Computed values

With DFT (PBE), we obtain for Ge1 Mo1 Ni1 (I4mm, #107) (keeping the MoGeSi lattice) a density of states within about 0.2 eV of the Fermi energy of 1.114 states/eV per atom and a ⟨v_F⟩ of 2.792 10⁵ m/s.

With DFT-LDA, we obtain for Mo2 Ta2 W1 (C2/m, #12) a density of states within about 0.2 eV of the Fermi energy of 0.493 states/eV per atom.